[SevenNet-l3i5 (machine-learned potential)] Ni4Zr3Ge4 in Immm: modulus of rigidity (Hill average) = 60.72 GPa, VRH Young's modulus = 161.4 GPa, ν (Hill average) = 0.329, longitudinal wave velocity of the polycrystalline aggregate = 5.492 km s⁻¹, isotropic aggregate V_S = 2.772 km s⁻¹, θ_D^el = 373.0 K
[DFT (PBEsol)] ScZr2N in P63/mmc: volume per atom = 17.9 Å^3/atom
[HSE06+D3(BJ)] C6H6INO in P21 (remark: without LO-TO splitting): ω_max(Γ) = 3419 cm^-1
[mBJ] ScHI2 in R3m, sheared by +1.5% between the [1-100] and [0001] axes (remark: doubtful): CBM effective mass = 1.40 m0
[rVV10] C10H7I2NO3S in P-1: hole effective mass m_h* harmonically averaged over directions = 4.419 m0
[HSE06 hybrid DFT] CdK2SiTe4 in Fmm2, (010) in-plane biaxial strain of +0.75%: volume per atom = 34.2 Å^3/atom
[DFT (PBEsol)] Ga4BP5 in I-4m2 (remark: without LO-TO splitting): ω_max(Γ) = 628 cm^-1
[DFT (PBEsol)] Ru5Mn in Amm2: mass per unit volume = 12.04 g/cm3, average nearest-neighbour interatomic distance = 2.591 Å, a-axis length = 4.195 Å, lattice constant b = 2.670 Å, c lattice constant = 13.80 Å, mean Ru-site bond distance (CN = 12) = 2.636 Å
[r2SCAN meta-GGA] Fe2Pd8Pt in C2/m: mass per unit volume = 11.95 g/cm3, average nearest-neighbour interatomic distance = 2.638 Å, a-axis length = 13.85 Å, lattice constant b = 3.920 Å, c lattice constant = 6.213 Å, lattice angle β of the conventional cell = 107.3 deg
[DFT (PBEsol)] ordered GaP0.25As0.25Sb0.5 in Amm2, external pressure of 1 GPa: volume per atom = 24.4 Å^3/atom
[HSE06 hybrid DFT] NiVGe in Pnma: calculated VBM–CBM gap = 0.00 eV
[DFT (PBEsol)] Ti2CrPt9 in P4/mmm, -1% biaxial strain in the (110) plane: strain along the (110) plane normal = 0.851 %
[HSE06 hybrid DFT] Cu2MgSiTe3S in Pc: optical absorption threshold at 10 per micron = 2.673 eV, power reflection coefficient at 589 nm = 27.89 %, refractive index at 589 nm = 3.236, Im(ñ) at 589 nm = 0.090, refractive index at 193 nm = 2.230, Im(ñ) at 193 nm = 2.114
[DFT (PBEsol)] YbYO4 in Cm: volume per atom = 12.2 Å^3/atom
[GFN1-xTB (tight binding)] PbCu7 in Fm-3m: volume per atom = 15.5 Å^3/atom
[r2SCAN meta-GGA] BaSrGeAs2 in P21, +1.5% biaxial strain in the (001) plane: hole effective mass m_h* harmonically averaged over directions = 0.783 m0, strain energy = 3.392 meV per atom, average of the two in-plane principal stresses (tension taken as positive) = 1.250 GPa
[r2SCAN meta-GGA] Zn3Pt2Ce in P6/mmm: magnetization M = 0.18 μ_B/atom
[MN12-SX] CsLiO8BrCl in R3m: calculated VBM–CBM gap = 5.21 eV
[r2SCAN meta-GGA] Ni2Pt5Co2Pd in P2/m: a-axis length = 4.610 Å, lattice constant b = 2.707 Å, c lattice constant = 11.03 Å, mass per unit volume = 16.00 g/cm3, average nearest-neighbour interatomic distance = 2.624 Å, lattice angle β of the conventional cell = 96.67 deg
[LDA (VWN)] SnMg2Rh2 in P-3m1: calculated VBM–CBM gap = 0.00 eV
[PBEsol+DMFT] CrNi2In in Pm-3m: largest long-lived d-shell local moment in the paramagnetic state = 3.392 Bohr magnetons, instantaneous d-shell moment (maximum over sites) = 3.660 Bohr magnetons
[MACE-MPA-0 (machine-learned potential)] ErCsTe2 in R-3m: volume per atom = 39.7 Å^3/atom
[DFT (PBEsol)] SnCdMg2Se4 in C2: density of states N(E) averaged over approximately E_F ± 0.4 eV = 0.092 states/eV per atom, energy relative to the Pmm2 ordering = 2.916 meV per atom
[DFT (PBEsol)] Mg2TaN3 in C2/m: E_f = -1.21 eV atom⁻¹